Simulation summary

ordered Sn<sub>0.25</sub>Ge<sub>0.125</sub>Si<sub>0.625</sub> [Cmm2, no. 35] by r2SCAN meta-GGA → unit-cell edge length a 8.088 angstrom, b-axis lattice constant 8.110 angstrom, lattice parameter c 5.782 angstrom, density 3.944 g/cm^3, mean nearest-neighbor separation 2.445 angstrom
Co1 Ni2 Pd1 Si4 [Pm, no. 6], biaxial ε<sub>∥</sub> = -1.5%, (001) plane by r2SCAN meta-GGA → unit-cell edge length a 5.212 angstrom, b-axis lattice constant 3.211 angstrom, lattice parameter c 5.884 angstrom, density 6.664 g/cm^3, mean nearest-neighbor separation 2.281 angstrom, smallest first-neighbour distance of silicon 2.220 angstrom